Zn2SnSiO6 [R3] by optB88-vdW -> hole mass (harmonic mean over directions) 2.198 m_e
GeSi5 [P3m1], -2% uniaxial strain along [0001] by GFN1-xTB (tight binding) -> hole mass (harmonic mean over directions) 0.301 m_e, energy relative to the unstrained cell 3.898 meV/atom, uniaxial stress, positive in tension -2.785 GPa
alpha-PbO2-type SnO2 [Pbcn] by PBEsol (remark: doubtful) -> hole mass (harmonic mean over directions) 2.249 m_e
ordered Ba₀.₅Sr₀.₅FCl [Imma, No. 74], -0.5% axial strain in the [010] direction by PBE+D3(BJ) -> hole mass (harmonic mean over directions) 1.745 m_e, energy relative to the unstrained cell 0.095 meV/atom, uniaxial stress, positive in tension -0.280 GPa
Ge₂SnN₄ [R3m, No. 160] by PBE (remark: doubtful) -> hole mass (harmonic mean over directions) 0.884 m_e
In4BP5 [Cm], -2% biaxial strain in the (001) plane by PBE -> hole mass (harmonic mean over directions) 0.125 m_e, energy relative to the unstrained cell 7.058 meV/atom, mean in-plane stress, positive in tension -2.460 GPa
BiSbTe₃ [Pnma, No. 62] by RPBE -> hole mass (harmonic mean over directions) 0.167 m_e [experiment: BiSbTe3 (R-3m): hole mass = 0.14 m_e (single crystal, cyclotron mass, field normal to sample surface, p-type metallic sample, Shubnikov-de Haas oscillations)]
ordered Ga₀.₅Al₀.₅N [P3m1, No. 156], under biaxial strain of +2% in the (0001) plane by WC -> hole mass (harmonic mean over directions) 0.590 m_e